Computed values

With rVV10, we obtain for a neutral missing platinum atom (V_Pt) (next to 4 S and 2 Se) in Pt2S2SeTe (P2/m) (24-site supercell) a density of states within about 0.4 eV of the Fermi level of 0.402 states/eV per atom. Calculations on a neutral missing palladium atom (V_Pd) in intermetallic LaIrPdGa2 (P4/nmm) (30-atom supercell, referenced to the pure elements) with AM05 (remark: doubtful: it includes the strain energy of another functional's geometry) yield a formation energy of 1.57 eV.